Simulation summary

| compound | space group | method | energy of formation [eV/atom] |
|---|---|---|---|
| TaNb2C2 | C2/c | r²SCAN | -0.6 |